Simulation summary

Compound	Space group	Case	Method	Remark	Result
formation of Ru(NH2)2(tmm)(CO)2 from Ru(tmm)(CO)2 and N2H4 via gas-phase oxidative addition	-	tmm: trimethylenemethane	r2SCAN-D4//ωB97X-D3(BJ)	the same calculation in ωB97M-V missed its lab check on transition metals' reaction enthalpies; a species has a lower, rearranged form	reaction enthalpy at 298 K -15.8 kJ/mol
In-Ga-Zn oxide (amorphous, 1:2:1 metal atomic ratio)	-	O atom (bonded to 2 In and 2 Ga; 2.84 Å from the defect) at interstitial H (charge -1; as H on metal; nearest metals Zn at 1.6 Å, In at 2.2 Å, Ga at 2.2 Å, Ga at 3.3 Å and Zn at 3.6 Å)	LAK on r2SCAN geometries	such values missed their lab check; a learned potential made the glass; usually not the lowest form at this charge; includes a lasting rearrangement of the glass	quadrupole coupling C_Q of ¹⁷O 3.99 MHz
In-Ga-Zn oxide (amorphous, 4:2:3 metal atomic ratio)	-	O atom (neighbours Zn at 1.89 Å (which has 3 O), Zn at 1.99 Å (4 O), Zn at 2.09 Å (4 O), In at 2.17 Å (5 O); 2.84 Å from the defect) at an O vacancy holding one H (charge +1; as H on metal; the missing O was bonded to 1 In, 1 Ga and 1 Zn; nearest metals Ga at 1.8 Å, In at 2.1 Å, Zn at 2.4 Å, In at 3.2 Å and Zn at 3.3 Å)	DFT-r2SCAN	such values missed their lab check; a learned potential made the glass	quadrupole coupling C_Q of ¹⁷O -1.69 MHz; field-gradient asymmetry η 0.75
amorphous InGaZnO4 (cooled at 270 K/ps)	-	O atom (bonded to 1 Ga and 2 Zn; 3.33 Å from the defect) at an O vacancy holding two H (charge +2; as one H on metal and a hydroxyl; the missing O was bonded to 2 In and 2 Ga; nearest metals Ga at 1.8 Å, In at 2.0 Å, Ga at 2.4 Å, In at 2.6 Å and In at 3.7 Å)	DFT-r2SCAN	such values missed their lab check; a learned potential made the glass	quadrupole coupling C_Q of ¹⁷O 5.57 MHz; field-gradient asymmetry η 0.59
Hf(NEtMe)4 adsorbed on Si(110), with one H on each top Si atom	-	non-dissociative adsorption, θ = 0.60 nm⁻²	ωB97M-V//r2SCAN+rVV10	not checked against measurements	adsorption energy (negative if bound) -0.81 eV
methylated amorphous SiO2 with 2.8 × 10¹⁴ Si-CH3/cm² and 1.4 × 10¹⁴ OH/cm² (SiOCH model)	-	(2,4-dimethylpentadienyl)(ethylcyclopentadienyl)ruthenium adsorbed, 10 Pa gas pressure, 1.45 nm² cell	transition-state theory on optB88-vdW//r2SCAN+rVV10	not checked against measurements; one patch of a glass that a learned potential made; the slab may have a lower form	log10 of the equilibrium fractional coverage by the intact molecule, ignoring reactions (250 °C) -3.8
gaseous Al(CH3)2I	-	10 Pa in 100 Pa N2	unimolecular rate theory on PBE0-D3(BJ)	the same calculation in ωB97M-V missed its lab check on main-group rates	log10 of an upper bound on the total one-step unimolecular decomposition rate in s⁻¹ (100 °C) -27.6; log10 of an upper bound on the total one-step unimolecular decomposition rate in s⁻¹ (200 °C) -17.9; log10 of an upper bound on the total one-step unimolecular decomposition rate in s⁻¹ (300 °C) -11.6; log10 of an upper bound on the total one-step unimolecular decomposition rate in s⁻¹ (400 °C) -7.2; temperature at which an upper bound on the total one-step unimolecular decomposition rate reaches 0.01 s⁻¹ 580 °C
gas-phase dissociative electron attachment e⁻ + Te(OH)(OMe) → Te(OMe) + OH⁻	-	-	PBE0-D3(BJ)//ωB97X-D3(BJ)	not checked against measurements	thermochemical threshold energy at 0 K 1.19 eV
Al-substituted β-Ga2O3 (C2/m, Al on Ga sites, Al/(Al+Ga) = 8.33 at.%, 3.2×10²¹ cm⁻³)	-	periodic array of neutral dopants, site beside 6 O, at the undoped r2SCAN lattice, a competing form, moved to the site beside 4 O, site symmetry m	DFT-r2SCAN	not checked against measurements	energy relative to the preferred form with site symmetry m 0.07 eV; mean nearest-neighbor distance of Al 1.780 Å; shortest nearest-neighbor distance of Al 1.768 Å; longest nearest-neighbor distance of Al 1.809 Å; displacement of Al from the lattice site 0.00 Å
W/o-Hf0.5Zr0.5O2/W stack in short circuit ((001)-oriented Pca2_1 film, (110)-oriented metal)	-	8 cation layers thick, ordered alloy, bcc W strained to match the film, abrupt interfaces, single domain, polarization relative to cubic fluorite, 1/2 extra H per outermost cation at the top interface, P pointing toward that interface	r2SCAN+rVV10	not checked against measurements	out-of-plane polarization in the film's middle as a share of the bulk's 105 %
an extra N atom in amorphous Ru50Ta50	-	mean over cells, most stable site half filled in equilibrium with ideal N2 gas	DFT-r2SCAN	not checked against measurements; a learned potential made the glass	log10 of the gas pressure in bar (25 °C) -59.4; log10 of the gas pressure in bar (100 °C) -45.6; log10 of the gas pressure in bar (400 °C) -21.3
reaction Si(OH)3-OHf(OH)3 + HF2⁻ (aqueous Si–O cleavage, Hf silicate cluster model)	-	microsolvated by 3 extra waters, 1 mol/L etchant, associative route	LC-ωPBE-D3(BJ)/SMD//B3LYP-D4	this method missed its lab check; the change with temperature is unreliable; the metal has fewer neighbors than in many solids, so may react far more easily than its film; the metal may hold too few waters; forms with a further bridge, which can be much lower, were left out	log10 of the Eyring rate per bond in s⁻¹ (80 °C, 1 mol/L of etchant) 4.5
amorphous In-Ga-Zn oxide (In:Ga:Zn = 2:1:2)	-	O atom (bonded to 2 In and 1 Ga; 3.06 Å from the defect) at an O vacancy holding two H (charge +2; as one H on metal and a hydroxyl; the missing O was bonded to 3 In and 1 Ga; nearest metals Ga at 1.8 Å, In at 2.3 Å, In at 2.5 Å, In at 2.5 Å and Ga at 3.6 Å)	HSE06 on r2SCAN geometries	such values missed their lab check; a learned potential made the glass	quadrupole coupling C_Q of ¹⁷O 6.29 MHz
gas-phase dissociative ionization e⁻ + Ru(CO)(CNMe) → Ru(CO)⁺ + CNMe + 2 e⁻	-	CNMe: methyl isocyanide	B2GP-PLYP-D3(BJ)//ωB97X-D3(BJ)	not checked against measurements; a ground state's spin is unsure	thermochemical threshold energy at 0 K 9.85 eV
trigonal Al3 Pt2	P-3m1	C in an interstitial position	LAK + defect scattering theory	not checked against measurements	residual resistivity in the dilute limit (averaged over directions) 46.8 μΩ cm per at.%
CH3N(CH3)CH2CH(CH2)O(ads) → CH3N(CH3)CH2CHCH2(ads) + O(ads) on Al-terminated θ-phase CuAl2(001)	-	-	harmonic transition-state theory on rev-vdW-DF2	this method missed its lab check on barriers	log10 of the backward rate constant in s⁻¹ (300 °C, per site at unit coverages) 0.1
amorphous phase of ZrO2	-	one H2 molecule, at the bottleneck of one simulation cell, within a ring of 4 Zr and 4 O, centered 0.64 Å from the nearest atom of the unperturbed glass, shortest contact H···O 1.90 Å	rev-vdW-DF2 on r2SCAN+rVV10 geometries	not checked against measurements; a learned potential made the glass; bonds of the glass change; for the intact gas, which may also react with the glass	barrier to permeation (highest point of the easiest path through the glass, relative to the free gas) 1.80 eV; barrier to diffusion (highest point of the easiest path through the glass, relative to the lowest site) 1.49 eV
surface reaction between RuCl2(CO)3* and AlH2* giving RuCl(CO)3* and AlH2Cl* on ruthenium (0001)	-	-	rev-vdW-DF2	the barrier may be too low, as DFT didn't follow the whole path	Ru-Cl distance in the transition state (breaking bond) 3.44 Å; Cl-Al distance in the transition state (forming bond) 2.59 Å; magnitude of the transition state's imaginary frequency (rigid slab) 97 cm-1; net Bader charge on the adsorbate in the transition state -0.41 e; zero-point correction to the forward barrier -0.01 eV
cubic diamond (carbon)	-	Mg in an interstitial position, charge-neutral	r2SCAN + T-matrix and Boltzmann transport	this method missed its lab check	lattice thermal conductivity at 300 K (1e17 defects/cm³) 2320 W/(m K); lattice thermal conductivity at 300 K (1e18 defects/cm³) 2110 W/(m K); lattice thermal conductivity at 300 K (1e19 defects/cm³) 1280 W/(m K); lattice thermal conductivity at 300 K (1e20 defects/cm³) 472 W/(m K)
the reaction Al(CH3CH(CH2)CH3)(Cp)* → Al(Cp)* + CH3CH(CH2)CH3* on Al-terminated Al3Ti(110)	-	-	harmonic transition-state theory on rev-vdW-DF2	this method missed its lab check on barriers; no saddle, as the path falls straight to the products	log10 of the forward rate constant in s⁻¹ (200 °C) 11.8; log10 of the forward rate constant in s⁻¹ (300 °C) 12.0; log10 of the forward rate constant in s⁻¹ (400 °C) 12.1; log10 of the backward rate constant in s⁻¹ (300 °C, per site at unit coverages) 11.6
the reaction MoF* + H* → Mo* + HF* on Mo/Si-terminated tetragonal MoSi2(110)	-	-	r2SCAN+rVV10//rev-vdW-DF2	this method puts whole depositions too far uphill	reaction energy (each species adsorbed separately) 1.77 eV
polar orthorhombic (Pca21) Hf0.5Zr0.5O2 with Ti on 6.25% of the cation sites	-	stress-free, one quasi-random Hf15Zr15Ti2O64 cell	r2SCAN+rVV10	-	mean static permittivity (at fixed strain) 25.2; static permittivity along the long axis a (at fixed strain) 21.7; static permittivity along b (at fixed strain) 27.4; static permittivity along the polar axis c (at fixed strain) 26.5
the aqueous oxidation of the Si-H bond of SiH(SiH3)2-H (a cluster model of silicon) by ClO⁻	-	3 further explicit waters, etchant at 1 mol/L, multistep oxidation	PBE0-D3(BJ)/SMD//B3LYP-D4	this method missed its lab check; the change with temperature is unreliable	log10 of the Eyring rate per bond in s⁻¹ (80 °C, 1 mol/L of etchant) -0.3
gas-phase reaction Cu(hfac)2(C2H4) → Cu(hfac)2 + C2H4	-	hfac: hexafluoroacetylacetonato	r2SCAN-D4//PBE0-D3(BJ)	this method missed its lab check; a ligand is only loosely held	bond dissociation enthalpy at 298 K 27.0 kJ/mol
neutral K atom interacting with a neutral As atom in vacuum	-	lowest unrestricted SCF solution located	scalar-relativistic r2SCAN	-	expectation value of S² (0.5 Å apart) 6.01; expectation value of S² (0.6 Å apart) 6.01; expectation value of S² (0.7 Å apart) 6.01; expectation value of S² (0.8 Å apart) 2.01; expectation value of S² (0.9 Å apart) 0.00; expectation value of S² (1 Å apart) 0.00
Mo(110)/m-HfO2(001) (P21/c)/Mo(110) capacitor under short-circuit boundary conditions	-	8 cation planes thick, clamped to the polar phase's lattice, twofold axis a along the polar phase's long axis, bcc Mo strained to fit the film, abrupt single-domain model	RPBE on r2SCAN+rVV10 geometries	not checked against measurements	energy relative to the same capacitor with a polar film -70 meV per formula unit; part of the energy relative to the polar capacitor that comes from the two interfaces and the field 0.07 J/m²
monoclinic Al7 In1 N8	Cm	La at the Al position, alloy with ordered site occupancy, 2a crystallographic site with 4 adjacent nitrogen atoms, 1.91 Å away on average	DD-RSH-CAM	-	distance from the La atom to its nearest neighbour, N (charge +2) 2.23 Å; displacement of the La atom from the lattice site (charge +2) 0.14 Å; distance from the La atom to its nearest neighbour, N (charge +1) 2.28 Å; displacement of the La atom from the lattice site (charge +1) 0.11 Å; distance from the La atom to its nearest neighbour, N (charge 0) 2.27 Å; displacement of the La atom from the lattice site (charge 0) 0.05 Å
gas-phase reaction Mo(PhEt)(CO)3 → Mo(PhEt)(CO)2 + CO	-	PhEt: ethylbenzene	a collision-limit estimate on ωB97M-V//PBE0-D3(BJ)	not checked against measurements	log10 of an upper bound on the high-pressure rate constant in s⁻¹ (200 °C) -4.3; log10 of an upper bound on the high-pressure rate constant in s⁻¹ (300 °C) -0.4; log10 of an upper bound on the high-pressure rate constant in s⁻¹ (400 °C) 2.4
Σ9 (111)/(-1-15)[1-10] asymmetric tilt grain boundary in CsCl-type IrAl	-	-	DFT-r2SCAN	-	radius of the largest interstitial hole, to the nearest nucleus 2.12 Å
polar orthorhombic (Pca21) HfO2 with Sc on 3.12% of the cation sites and Nb on 3.12% of the cation sites	-	stress-free, one quasi-random Hf30ScNbO64 cell, single domain, axis 1 the long one and 3 along the polarization as counted from fluorite	DFT-PBEsol	not checked against measurements	piezoelectric constant e33 -1.32 C/m²; piezoelectric constant e31 -1.64 C/m²; piezoelectric constant e32 -1.44 C/m²; piezoelectric constant e15 -0.25 C/m²; piezoelectric constant e24 0.70 C/m²
pristine α-Al2O3(0001)	-	Al atom (bonded to 3 Cl, and to 3 O of the surface) of intact adsorbed AlCl3, surface coverage 0.73 nm⁻²	HSE06 ΔSCF on r2SCAN+rVV10 geometries	its lab check passed, but had no case like this; its calibration, in a metal, may not carry over	core-level Al 2p3/2 binding energy (from the vacuum level of the adsorbate-free surface, calibrated to one measured line) 80.63 eV
antipolar orthorhombic (Pbca) HfO2 with Mo on 6.25% of the cation sites and charge-compensating vacancies on 3.12% of the cation sites	-	fully relaxed Hf29Mo2O64 supercell, one special quasi-random structure	r2SCAN+rVV10	not checked against measurements	shortest edge of the pseudocubic cell 4.972 Å; middle edge of the pseudocubic cell 5.038 Å; longest edge of the pseudocubic cell 5.208 Å